First-principles data

## KSnH (space group No. 11)
HSE06 hybrid DFT results
lowest ω_opt(Γ) (< 0 if imaginary): 72.38 1/cm

## Mo₃Cr (space group No. 71), +2% (001) biaxial strain
HSE06 hybrid DFT results
lowest ω_opt(Γ) (< 0 if imaginary): 145.1 1/cm

## LaLi5F8 (space group I-4m2)
HSE06 hybrid DFT results
lowest ω_opt(Γ) (< 0 if imaginary): -41.80 1/cm

## NaSr2InI2Br4 (space group P1)
r²SCAN+D3(BJ) results
lowest ω_opt(Γ) (< 0 if imaginary): 26.88 1/cm
ε∞ (isotropic average): 3.313
static refractive index n(0) averaged over directions: 1.820

## B1 lead sulphide, -0.5% [110] uniaxial strain
MACE-MPA-0 (machine-learned potential) results
lowest ω_opt(Γ) (< 0 if imaginary): 21.13 1/cm

## ordered InP₀.₄As₀.₆ (space group No. 119), with the lattice vectors of In₅P₂Sb₃
GGA-PBEsol results
lowest ω_opt(Γ) (< 0 if imaginary): 44.27 1/cm

## Zr2Ti2GeSi (space group P4mm)
MACE-MPA-0 (machine-learned potential) results
lowest ω_opt(Γ) (< 0 if imaginary): 108.5 1/cm

## WPt₂ (space group No. 71), -1.5% [100] uniaxial strain
r2SCAN meta-GGA results
lowest ω_opt(Γ) (< 0 if imaginary): 109.5 1/cm

## CaSnTe₂ (space group No. 123)
GGA-PBEsol results
lowest ω_opt(Γ) (< 0 if imaginary): 27.99 1/cm

## Ba₂VO₄ (space group No. 139)
GGA-PBEsol results
lowest ω_opt(Γ) (< 0 if imaginary): 101.0 1/cm

## Cd₃Mg₃Se₅Te (space group No. 156)
GGA-PBEsol results
lowest ω_opt(Γ) (< 0 if imaginary): 21.04 1/cm

## Li₂HfN₂ (space group No. 164)
GGA-PBEsol results
lowest ω_opt(Γ) (< 0 if imaginary): 200.5 1/cm
ε∞ (isotropic average): 7.116
static refractive index n(0) averaged over directions: 2.667
optical anisotropy Δn (ne − no): -0.544